Calculated properties

Q: What does optB88-vdW//rev-vdW-DF2 give for the reaction Mo(cyclo[CCHCHCHCH])(CO)2(NO)* → Mo(CO)2(NO)* + cyclo[CCHCHCHCH]* on Mo(321) (remark: this method puts whole depositions too far uphill)?
A: The surface reaction energy ΔE, each adsorbate in its own cell is -0.53 eV.

Q: What does RPBE//rev-vdW-DF2 give for the reaction C2H2* → 2 CH* on Ru(10-15) (remark: not checked against measurements)?
A: The surface reaction energy ΔE, each adsorbate in its own cell is -0.34 eV.